Q: What does r²SCAN give for Ru substituting for Ni at the Σ7 (321)[-111] symmetric tilt grain boundary in CsCl-type NiAl (1.09 solute atoms per nm²)?
A: The shortest Ru-Al distance is 2.45 Å, the shortest Ru-Ni distance is 2.78 Å, the Bader charge of the Ru solute is -2.51 e and the expansion normal to the boundary, relative to the clean one is 0.01 Å.